{"formula": "Zn₃N₂", "sg": "Fmmm", "xc": "MGGAC", "density of states within about 0.2 eV of the Fermi level [states/eV per atom]": 0.061}
{"formula": "Nb7Mo", "sg": "P4/mmm", "xc": "PBEsol", "density of states within about 0.2 eV of the Fermi level [states/eV per atom]": 1.240}
{"formula": "HfNbN", "sg": "P4/nmm", "xc": "optB86b-vdW", "density of states within about 0.2 eV of the Fermi level [states/eV per atom]": 0.526}
{"formula": "CeCu₃B₂", "sg": "P6/mmm", "xc": "WC", "density of states within about 0.2 eV of the Fermi level [states/eV per atom]": 1.026}
{"formula": "TaNi2B4", "sg": "Immm", "xc": "r²SCAN", "density of states within about 0.2 eV of the Fermi level [states/eV per atom]": 0.368, "shear modulus (Hill average) [GPa]": 145.8, "Young's modulus (Hill average) [GPa]": 373.5, "Poisson's ratio (Hill average)": 0.281, "longitudinal speed of sound in a polycrystal [km/s]": 7.118, "transverse speed of sound in a polycrystal [km/s]": 3.927}
{"formula": "In₄GaP₄Bi", "sg": "R3m", "case": "-3% biaxial strain in the (0001) plane, other dimensions held", "xc": "SCAN+rVV10", "density of states within about 0.2 eV of the Fermi level [states/eV per atom]": 0.152}
{"formula": "Co₂Ag₃Ir₃", "sg": "Amm2", "xc": "HSE03", "density of states within about 0.2 eV of the Fermi level [states/eV per atom]": 0.429, "spin polarisation near the Fermi level [%]": -35.94, "largest spin moment on one atom [μB]": 2.337}
{"formula": "LiMgBi", "sg": "Cmcm", "xc": "LDA", "density of states within about 0.2 eV of the Fermi level [states/eV per atom]": 0.433}